{"compound": "clean (100) surface of TiN", "system": "H2 adsorbed on a full inhibitor layer of benzotriazole (bound by benzotriazole → C6H4N3* + ½ H2; 5.0 per nm²), cell footprint 1.78 nm²", "method": "r2SCAN+rVV10", "remark": "this method missed its lab check on layers' densities and losses", "molecular adsorption energy (negative if bound) [eV]": -0.17}
{"compound": "hydroxylated monoclinic HfO2(-111) slab with a terminal OH density of 2.3 nm⁻² and a bridging OH density of 2.3 nm⁻²", "system": "reaction O-H* + MoCl5 → O-MoCl4* + HCl (with that O pulled off the surface), in-plane cell area 1.31 nm², pressure of the gas 10 Pa", "method": "transition-state theory on HSE06-D3(BJ)//r2SCAN+rVV10", "remark": "r2SCAN+rVV10 missed its lab check on sticking probabilities; a lower path may exist; other bonds change too; with estimated vibrations", "log10 of the reverse rate constant in s⁻¹ (250 °C)": -1.3, "log10 of the reaction probability per collision (250 °C)": 0.0}
{"compound": "SiO2 (amorphous, dried, strained exposed Si, 1.4 free OH/nm²)", "system": "reaction Hf(MeCp)2Me(OMe) → Hf(MeCp)2(OMe)* + Me* (opening one of the surface's Si-O bonds; Hf(MeCp)2Me(OMe) = methoxo(methyl)bis(methylcyclopentadienyl)hafnium), in-plane cell area 1.45 nm², pressure of the gas 10 Pa", "method": "transition-state theory on ωB97M-V//r2SCAN+rVV10", "remark": "r2SCAN+rVV10 missed its lab check on sticking probabilities; a higher saddle may lie on the way; one patch of a glass that a learned potential made; the slab has a lower form", "log10 of the net rate per site in s⁻¹, ignoring competing reactions (150 °C)": 2.2, "log10 of the net rate per site in s⁻¹, ignoring competing reactions (250 °C)": 3.8, "log10 of the net rate per site in s⁻¹, ignoring competing reactions (350 °C)": 4.0, "log10 of the net rate per site in s⁻¹, ignoring competing reactions (450 °C)": 3.8}
{"compound": "bare Ru(0001) slab", "system": "reaction RuO4 → RuO3* + O* at a full inhibitor layer of butyltrihydroxysilane (bound by Si(nBu)(OH)3 → SiC4H11O3* + ½ H2; 5.1 per nm²), less one molecule per cell,, in-plane cell area 1.57 nm², pressure of the gas 10 Pa", "method": "transition-state theory on rev-vdW-DF2//r2SCAN+rVV10", "remark": "not checked against measurements; from a constrained structure, not a true saddle; the adsorbed precursor is ionized, so this holds only at about one per cell; the reference layer relaxed to a lower form; the top may be a constrained point on the way into the layer; with estimated vibrations", "log10 of the rate constant of the reaction from the adsorbed state in s⁻¹ (250 °C)": 2.9}
{"compound": "bare W(110) slab", "system": "reaction [C6H5O3P]H* + HfCl4 → [C6H5O3P]HfCl3* + HCl at a full inhibitor layer of phenylphosphonic acid (bound by PhPO3H2 → PC6H6O3* + ½ H2; 2.0 per nm²), cell footprint 1.48 nm²", "method": "optB88-vdW//r2SCAN+rVV10", "remark": "not checked against measurements", "transition-state energy (relative to the separated reactants) [eV]": -0.67, "activation barrier (from the adsorbed state) [eV]": 0.66, "reaction energy (from the separated reactants to the adsorbed products) [eV]": -0.78, "reaction energy (from the separated reactants to the separated products) [eV]": -0.32}
{"compound": "bare Cu(111) slab", "system": "triisobutylaluminium adsorbed, cell footprint 1.48 nm²", "method": "optB88-vdW//r2SCAN+rVV10", "remark": "not checked against measurements", "molecular adsorption energy (negative if bound) [eV]": -1.56}